Calculated properties

crystal; case; functional; remark; thermochemical threshold at 0 K [eV]
the gas-phase dissociative ionization e⁻ + SiCl2(thf) → SiCl(thf) + Cl⁺ + 2 e⁻; thf: tetrahydrofuran; CCSD(T)//ωB97X-D3(BJ); not checked against measurements; 17.33
gas-phase dissociative electron attachment e⁻ + Ta(NtBu)Br → Ta(NtBu) + Br⁻; -; CCSD(T)//ωB97X-D3(BJ); "not checked against measurements; a ground state's spin is unsure"; 0.51
gas-phase dissociative electron attachment e⁻ + Al(CH2tBu)Cl2 → Al(CH2tBu)Cl⁻ + Cl; -; CCSD(T)//ωB97X-D3(BJ); not checked against measurements; 3.44
gas-phase ion-pair formation e⁻ + Hf(NMe2)3(SMe) → Hf(NMe2)2(SMe)⁺ + NMe2⁻ + e⁻; -; ωB97M-V//ωB97X-D3(BJ); not checked against measurements; 9.34
the gas-phase dissociative ionization e⁻ + MnCp(CO)2(N2) → Mn(CO)2(N2)⁺ + Cp + 2 e⁻; -; r2SCAN-D4//ωB97X-D3(BJ); -; 11.47
the gas-phase dissociative electron attachment e⁻ + TeH(NHtBu) → TeH + NHtBu⁻; -; r2SCAN-D4//ωB97X-D3(BJ); not checked against measurements; 1.12
the gas-phase dissociative ionization e⁻ + VPhCl3 → VPhCl2 + Cl⁺ + 2 e⁻; -; r2SCAN-D4//ωB97X-D3(BJ); not checked against measurements; 16.77
the gas-phase dissociative electron attachment e⁻ + TiCl3(Me-amd) → TiCl3⁻ + Me-amd; Me-amd: N,N'-dimethylacetamidinato; r2SCAN-D4//ωB97X-D3(BJ); not checked against measurements; 1.80
gas-phase ion-pair formation e⁻ + AlMe2(NC4H8) → AlMe(NC4H8)⁺ + CH3⁻ + e⁻; ligand: pyrrolidino; B2GP-PLYP-D3(BJ)//ωB97X-D3(BJ); not checked against measurements; 9.62
gas-phase dissociative ionization e⁻ + W(CO)5(PMe3) → W(CO)5⁺ + PMe3 + 2 e⁻; -; ωB97M-V//ωB97X-D3(BJ); "not checked against measurements; far from the other functionals"; 10.17
reaction CuCl(PF3)(g) + e⁻ → Cu(PF3)(g) + Cl⁻(g); -; CCSD(T)//ωB97X-D3(BJ); not checked against measurements; 1.60
gas-phase ion-pair formation e⁻ + Si(NMe2)2 → Si(NMe2)⁻ + NMe2⁺ (rearranged) + e⁻; -; r2SCAN-D4//ωB97X-D3(BJ); "not checked against measurements; a ground state's spin is unsure"; 8.96
gas-phase ion-pair formation e⁻ + AsMe2(OSiMe3) → AsMe2⁺ + OSiMe3⁻ + e⁻; -; CCSD(T)//ωB97X-D3(BJ); not checked against measurements; 8.68
gas-phase dissociative ionization e⁻ + Cu(dmae)2 → Cu(dmae)⁺ + dmae + 2 e⁻; dmae: 2-dimethylaminoethoxo; ωB97M-V//ωB97X-D3(BJ); not checked against measurements; 10.75
gas-phase ion-pair process e⁻ + SiCl3(OAc) → SiCl3⁺ + OAc⁻ + e⁻; -; CCSD(T)//ωB97X-D3(BJ); not checked against measurements; 9.68